Calculated properties

Formula & Space group & Theory & Log moment slope with log volume & Hydrostatic bulk modulus [GPa] \\
\hline
Cr3SiZr2 & Cmcm, #63 & r2SCAN & 1.67 & 104 \\